DFT results

According to r²SCAN, Cd3Tm (Cmcm, No. 63) has a spectral width of the indefinite-permittivity range of 0.00 eV and a mean interband ε″ (800–2500 nm) of 37.
According to r²SCAN, AuMn4C2As (P-6m2, No. 187) has a modulus of the Mn atomic spin moment with SO coupling of 2.36 Bohr magnetons.
According to r²SCAN, MgSrBaF6 (P-31c, No. 163) has an unsigned quadrupole coupling constant (QCC) of Sr of 60.5 MHz, a highest Sr NQR frequency of 10.1 MHz, a main component Vzz of the EFG tensor at Mg of 0.177 ×10²¹ V/m², a magnesium electric field gradient (EFG) asymmetry parameter of 0.00, an unsigned quadrupole coupling constant (QCC) of Mg of 0.852 MHz and a highest Mg NQR frequency of 0.256 MHz.
According to r²SCAN, Ga6FeY2 (Fm-3m, No. 225) has a mean atomic volume of 18.1 Å^3/atom.
At the r²SCAN level, PdY3O (Cmcm, No. 63) shows a bare Drude plasma energy of 2.58 eV, a lowest unscreened intraband plasma energy over electric-field directions of 1.54 eV, an energy of the lowest plasmon mode of 12.05 eV, a plasmonic figure of merit −ε′/ε″ at 633 nm of 0.29, a solar absorptance αs (opaque) of 47 % and a visible light transmittance of a 10 nm film of 39 %.
According to r2SCAN + SOC, Na2SrSnS4 (R3c) has a r2SCAN+SOC band gap of 2.77 eV. As measured, Na2SrSnS4 (R3c) has a band gap of 3.12 eV (trigonal).
At the r²SCAN level, Ra2Ag5CmS6 (C2/m, No. 12) shows a conduction-band density-of-states effective mass of 0.34 m₀, a 300 K effective density of conduction-band states NC of 5e+18 cm⁻³, an E(next same-spin CB) − E(lowest CB) of 0.46 eV, an effective mass of holes of 1.0 m₀, a hole DOS mass mdh of 1.1 m₀ and a valence-band effective DOS at 300 K of 2.9e+19 cm⁻³.
At the r2SCAN+rVV10 level, the 121Sb Mössbauer spectrum of KSbSeS (P-1, No. 2) shows an isomer shift at Sb nuclei (InSb standard) of -4.34 mm/s, a quadrupole coupling eQV_zz at the Sb site of 10.11 mm/s, a main component Vzz of the EFG tensor at Sb of -23.1 ×10²¹ V/m² and an antimony electric field gradient (EFG) asymmetry parameter of 0.75.
At the r2SCAN+rVV10 level, Au2SrS2 (I41/amd, No. 141) shows a mean Bader effective charge QB of Sr of 1.57 e, a mean Bader effective charge QB of Au of 0.06 e and a mean Bader effective charge QB of S of -0.84 e.
At the r²SCAN level, NdSeF (P4/nmm, No. 129) shows a mean Bader effective charge QB of Nd of 2.07 e, a mean Bader effective charge QB of Se of -1.22 e and a mean Bader effective charge QB of F of -0.85 e.
According to r²SCAN, Sn2Ni5La (Immm, No. 71) has a R at λ = 450 nm of 45 %, a R at λ = 550 nm of 49 %, a R at λ = 633 nm of 55 % and a R at λ = 650 nm of 57 %.
At the r²SCAN level, CoY6S4 (Cmcm, No. 63) shows a worst-axis ρ0λ of 41.2 ×10⁻¹⁶ Ω m² and a spin polarization P of the electric current of 15 %.
According to r²SCAN, LaZr5 (P-6m2) has a density of electronic states at εF of 0.93 per eV per atom.
At the r²SCAN level, ordered Ba0.375Sr0.5Ca0.125 (Immm, No. 71) shows an intraband plasma frequency of 1.60 eV, a vF,rms of 3.18 ×10⁵ m/s, a ρ·λ of 67.1 ×10⁻¹⁶ Ω m², a ħω_p,min of 1.35 eV, a highest plasma frequency ωp in any direction of 2.00 eV and a figure of merit ρλ along the optimal transport axis of 45.2 ×10⁻¹⁶ Ω m².
According to HSE, α-terbium metaborate (remark: 4f levels left out) has a computed minimum direct band gap of 7.69 eV.
According to r²SCAN, Co2HfSc2 (C2/c, No. 15) has a main component Vzz of the EFG tensor at Sc of 2.29 ×10²¹ V/m², a scandium electric field gradient (EFG) asymmetry parameter of 0.92, an unsigned quadrupole coupling constant (QCC) of Sc of 12.2 MHz, a highest Sc NQR frequency of 2.37 MHz, a main component Vzz of the EFG tensor at Hf of -22.9 ×10²¹ V/m² and a hafnium electric field gradient (EFG) asymmetry parameter of 0.65.